Simulation summary

Calculations on a defect pair of a silicon monovacancy and carbon at the silicon position in zinc-blende SiGe (an ordered alloy, charge -1, spin 1/2, about Cs symmetry, nucleus: Ge with 1 C at 2.09 Å and 2 Si at 2.50 to 2.51 Å, 3.53 Å from the atom with the most spin) with DD-PBE0 on HSE06 geometries (remark: the ground state is unsure; may be spin-contaminated; rough, as it's sensitive to the k-mesh; the isotropic part lacks core polarization) yield a ⁷³Ge isotropic HF parameter a of 45.8 MHz and a ⁷³Ge axial hyperfine parameter b (defined by A∥ = a + 2b) of 3.62 MHz.